Calculated properties

According to WC, Fe2P2O7 (C2/m, no. 12) (remark: doubtful: the cells may differ in a second way, such as a distortion that only some of them made, so their differences needn't come from the stated change) has a calculated E_gap of 0.28 eV.
At the r2SCAN level, Y2CSe (P6_3/mmc, no. 194) shows a lattice parameter a of 3.765 Å, a unit-cell parameter c of 13.25 Å, a D_calc of 5.487 g/cc and an average nearest-neighbor distance of 2.647 Å.
According to optB86b-vdW, the titanium niobium selenide TiNbSe4 (P-3m1, no. 164) has a calculated E_gap of 0.00 eV.
According to PBEsol, Ti4CO (P2/m, no. 10) (on the lattice of Zr4CO) (remark: without LO-TO splitting) has a highest Γ-point phonon frequency of 584 1/cm.
According to OFR2, intermetallic Sr2Au (Fm-3m, no. 225) (on the lattice of Ba2Au) has a density of states N(E) averaged over approximately E_F ± 0.2 eV of 1.068 states/eV per atom and an avg. Fermi velocity v_F of 3.488 10⁵ m/s.
According to PET-MAD-S 1.6 (machine-learned potential), B19 MoRh (+1.5% shear strain between [100] and [001]) (remark: without LO-TO splitting) has a highest Γ-point phonon frequency of 219 1/cm.
At the HSE12 level, intermetallic VW3 (P4/mmm, no. 123) shows a V/N of 15.1 Å3/atom.
According to r2SCAN, Zn2Sn2As3Sb (C2) (-2.4% biaxial strain in the (001) plane) has a lattice parameter a of 13.06 Å, a b of 5.832 Å, a unit-cell parameter c of 6.079 Å, a D_calc of 5.706 g/cc, an average nearest-neighbor distance of 2.501 Å and a minimum distance from Zn to its nearest neighbors of 2.443 Å.